{"compound": "tetragonal SrPtSn2Ge", "space_group": "I4mm, No. 107", "method": "PET-OMat-S (machine-learned potential)", "elastic constant C44 [GPa]": 22.15, "Poisson's ratio (Hill average)": 0.350, "longitudinal speed of sound in a polycrystal [km/s]": 3.267, "transverse speed of sound in a polycrystal [km/s]": 1.568, "elastic Debye temperature [K]": 179.5}
{"compound": "tetragonal Ti4CrPt3", "space_group": "P4/mmm, No. 123", "method": "PET-OMat-S (machine-learned potential)", "elastic constant C44 [GPa]": 74.41, "Poisson's ratio (Hill average)": 0.364, "longitudinal speed of sound in a polycrystal [km/s]": 4.660, "transverse speed of sound in a polycrystal [km/s]": 2.156, "elastic Debye temperature [K]": 291.8}